r2SCAN gives C substituting for P (site 1 of 4) in In2PAs [Cm] (1 in 8) a lattice constant a of 13.98 Å, a lattice constant b of 4.179 Å, a lattice constant c of 14.64 Å, a mean distance from the doped site to its 4 nearest neighbours of 2.224 Å and a change in volume per atom of -2.724 %.

r2SCAN predicts that the (10-10) surface of Mg2Ga [P-62m] (18.7 Å film) has a work function of 3.44 eV.

MACE-MPA-0 (machine-learned potential) gives a neutral vacant W site (site 3 of 3) in MoW2N3 [P1] (relative to the pure elements, supercell of 36 atoms) a formation energy of -0.08 eV.

TASK predicts that the (001) surface of scandium monosilicide [Pnma] (5.3 Å thick) has a density of states within about 0.2 eV of the Fermi level of 0.926 states/eV per atom.

PBEsol gives In5CPN3 [Cm] a mean distance to the nearest neighbour of 2.257 Å, a lattice constant a of 10.86 Å, a lattice constant b of 4.607 Å, a lattice constant c of 7.512 Å, a β of the conventional cell of 126.2 ° and a mean distance from N to its 6 nearest neighbours of 2.436 Å.

PBEsol gives Al2AuMg8 [Immm] (remark: without LO-TO splitting) a highest zone-center phonon of 300 cm-1.

r2SCAN predicts that Co at the Ni position in Ni2Ba3O6 [I4/mmm] (1 of 8 replaced) has a density of states within about 0.4 eV of the Fermi level of 0.546 states/eV per atom, a spin polarisation near the Fermi level of -0.62 %, a net spin moment of the cell of 13.05 μB and a largest spin moment on one atom of 2.791 μB.

rev-vdW-DF2 predicts that Ta at the Zr position in Bi2ZrHf3P2 [P3m1] (1 of 4 replaced) (remark: doubtful: it includes the strain energy of another functional's geometry) has a substitution energy of 1.73 eV.

PBEsol predicts that BiLi2CsBr6 [R-3] has a formation energy of -1.43 eV/atom.

evGW0@r²SCAN gives S at the O position (next to 1 Pt and 2 Sn) in PtSnO4 [I41md] (1 of 16 replaced) a calculated widest gap near the Fermi level of 2.227 eV and a calculated gap between filled and empty levels of 2.227 eV.

r2SCAN predicts that a neutral vacant Pt site (4-fold site) in AlPt3Ca2Ge4 [P-4m2] (30 atoms per supercell) has a density of states within about 0.4 eV of the Fermi level of 0.376 states/eV per atom.

PBEsol gives a neutral vacant At site (site 2 of 4) in CdAt3 [C2] (32 atoms per supercell) a net spin moment of the cell of 0.997 μB and a largest spin moment on one atom of 0.126 μB.

MS0 predicts that Zr at the Mo position in β-Mn-type Al2Mo3C (1 of 12 replaced) has a density of states within about 0.4 eV of the Fermi level of 0.560 states/eV per atom.

HSE06 gives a neutral H interstitial in CoI3 [C2/m] (32 atoms per supercell) a calculated widest gap near the Fermi level of 1.394 eV, a calculated gap between filled and empty levels of 1.394 eV, a net spin moment of the cell of 1 μB and a largest spin moment on one atom of 1.005 μB.

r2SCAN gives the (100) surface of Al3In2P2As3 [C2] (9.1 Å thick) an electron affinity of 3.52 eV.

HSEsol predicts that the (11-20) surface of HfTiNi2 [R-3m] (4.1 Å film) has a calculated band gap of 0.00 eV.

PBEsol+DMFT predicts that Mn at the Ni position in InNiZrSe3 [Cmcm] (1 of 6 replaced) has a largest lasting moment of a d shell in the paramagnet of 4.154 μB and a largest instantaneous moment of a d shell of 4.232 μB.

r2SCAN gives CuNb2 [P4/nmm] a calculated band gap of 0.00 eV.

HSE06 gives the (10-11) surface of Pd4Mo [R-3m] (9.5 Å thick) a calculated band gap of 0.00 eV.

HSE06 gives Te substituting for Se (site 1 of 2) in a sheet of In2SSe2 (1 in 8) a lattice constant a of 4.015 Å, a lattice constant b of 6.957 Å, a height between the outermost atoms of 7.762 Å, a mean distance from the doped site to its 3 nearest neighbours of 2.808 Å and a change in area per atom of 1.911 %.

MS-B86bl predicts that vanadium at the Ti position (site 1 of 3) in Ti5ZrC6 [P-3m1] (5% V doping) has a density of states within about 0.4 eV of the Fermi level of 0.167 states/eV per atom.

r2SCAN predicts that the (100) surface of Ga2InAuLa [Imm2] (4.3 Å thick) has a surface energy of 0.93 J/m2.

PBEsol predicts that the (110) surface of Ni3Pt2B2 [C2/m] (8.4 Å thick) has a surface energy of 2.72 J/m2.

r2SCAN gives Sc substituting for In in rock-salt InAs [Fm-3m] (1 in 16) a lattice constant a of 5.675 Å, a mean distance from the doped site to its 6 nearest neighbours of 2.808 Å and a change in volume per atom of -0.481 %.